First-principles data

When the K3LiCuSiAs3(1 1 -1) surface (space group P21/m, #11) is calculated with r²SCAN+rVV10, the E_surf is 0.52 J m⁻². We ran DFT-HSE06 on TmBiO3 (space group R-3, #148) (remark: 4f moments left out) and found that its net magnetization is 0.00 μ_B/atom. We ran DFT-r2SCAN on Sc3HgN (space group Pm-3m) and found that its net magnetization is 0.00 μ_B/atom. We ran r²SCAN+U on MgFeScO4 (space group R3m, #160) and found that its rigidity modulus is 69 GPa and its elastic modulus is 182 GPa. When KB12N12(N3) (space group P1, #1) is calculated with r²SCAN+rVV10, the volume per atom is 10.8 Å^3/atom. We ran DFT-r2SCAN on the BeGeN2(1 0 0) surface (space group Pmc21, #26) and found that its E_surf is 2.51 J m⁻². We ran r²SCAN, from the optical spectrum on SrZn5 (space group P6/mmm, #191) and found that its ħω_p (Drude) is 6.05 eV. When BaMg2Cd2Te5 (space group P-4m2, #115) is calculated with DFT-r2SCAN, the B_0 is 37 GPa. We ran revTPSS on CaRh2As2 (space group I4/mmm, #139) and found that its net magnetization is 0.00 μ_B/atom. When the Zr3B4N(01-18) surface (space group R-3m, #166) is calculated with DFT-r2SCAN, the E_surf is 2.32 J m⁻². We ran r²SCAN+rVV10 on Be2(BO3)(OH)·H2O (space group P1) and found that its heat of formation is -2.16 eV/atom. We ran DFT-r2SCAN on chalcopyrite zinc germanium arsenide and found that its rigidity modulus is 44 GPa and its elastic modulus is 109 GPa. When CuAlS2 (copper aluminum sulfide) (space group P-4m2, #115) is calculated with DFT-r2SCAN, the rigidity modulus is 38 GPa and the elastic modulus is 99 GPa. We ran DFT-r2SCAN on PdPtZn2 (space group P4/mmm) and found that its rigidity modulus is 68 GPa and its elastic modulus is 181 GPa. When the SrNiH3(10-12) surface (space group P63/mmc, #194) (NSP calculation) is calculated with DFT-r2SCAN, the work function φ is 3.05 eV. When SnSiO4 (space group I41/amd, #141) is calculated with DFT-r2SCAN, the net magnetization is 0.00 μ_B/atom. When PdAs2 (palladium diarsenide) (space group Pnnm, #58) is calculated with DFT-r2SCAN, the heat of formation is -0.33 eV/atom. When CsNbO3 (caesium niobate) (space group P21/c, #14) is calculated with DD-r²SCANH with spin-orbit coupling, the calculated bandgap is 6.56 eV. When BaMg4SnBi2 (space group R-3m) is calculated with PBE0, the net magnetization is 0.00 μ_B/atom. When Ir3Si4 (space group Pnma, #62) is calculated with DFT-r2SCAN, the heat of formation is -0.71 eV/atom. We ran DFT-r2SCAN on the Cs2ZnSn(1 0 0) surface (space group Cmcm, #63) and found that its E_surf is 0.16 J m⁻². We ran MS2 on Sn2OIF (space group Cccm, #66) and found that its net magnetization is 0.00 μ_B/atom. When RuRh3Be16Al4 (space group P-43m) is calculated with DFT-r2SCAN, the heat of formation is -0.55 eV/atom. When Be3TeSe2 (space group Cmc21) is calculated with DD-RSH-CAM with spin-orbit coupling, the calculated bandgap is 3.76 eV.